Calculated properties

In<sub>2</sub>GaSb<sub>3</sub>(100) in Imm2 (6.8-Å-thick slab) was studied in HSE, where its ionisation energy equals 4.97 eV.
A (110)-oriented surface of boron nitride (BN) in F-43m (19.1-Å-thick slab) was studied in RPBE, where its ionisation energy equals 6.58 eV.
Within DFT-LDA, an atomically thin sheet of ordered SnS<sub>1.5</sub>Se<sub>0.5</sub> in Pm (2-layer slab) (remark: doubtful) is found to have an ionisation energy of 6.31 eV.
ordered Ga<sub>0.25</sub>Al<sub>0.75</sub>As(010) in Cm (4.0-Å-thick slab) was studied in DFT-LDA, where its ionisation energy equals 5.87 eV.
Within GGA-PBEsol, InGaAlSb<sub>3</sub>(11-20) in P3m1 (8.9-Å-thick slab) is found to have an ionisation energy of 4.69 eV.
Within DFT-LDA, a neutral Ga-on-Se antisite in a sheet of gallium selenide (GaSe) (32-atom simulation cell) (remark: doubtful) is found to have an ionisation energy of 4.80 eV.
ordered Sc<sub>0.75</sub>In<sub>0.25</sub>N(110) in P4/mmm (4.6-Å-thick slab) was studied in DFT-LDA, where its ionisation energy equals 4.04 eV.
An atomically thin sheet of ordered Sn<sub>0.5</sub>Ge<sub>0.5</sub>Se<sub>0.5</sub>Te<sub>0.5</sub> in Pm (2-layer slab) was studied in r²SCAN (remark: doubtful), where its ionisation energy equals 3.63 eV.